Simulation summary

crystal & symmetry & method & ρ [g/cm3] & nearest-neighbor distance averaged over all atoms [angstrom] & cell length a [angstrom] & cell parameter along the c axis [angstrom] & average nearest-neighbor distance at the 4-coordinate Al site [angstrom] \\
\hline
Al2PSb & P-4m2 & PBEsol & 3.494 & 2.473 & 4.107 & 5.824 & 2.521 \\